Calculated properties

## Si3N4 on polar-face Al0.25Ga0.75N, Al atom (bonded to 3 N at 1.83 to 1.85 Å; 2.1 Å from the defect's centre; 5.8 Å into the Al0.25Ga0.75N from the interface at the metal face (0001) of Al0.25Ga0.75N) at an N vacancy (charge +2; spin moment 1 μB; 5.8 Å into the Al0.25Ga0.75N from the interface at the N face (000-1) of Al0.25Ga0.75N) in a stack
DFT-HSE06 results
remark: one small model of the interface
IAO-derived net atomic charge q(Al) in the ground state: 1.02 e